Computed values

Na₆K₃AsP₂ (No. 71) by GGA-PBEsol → bulk modulus B0 24 GPa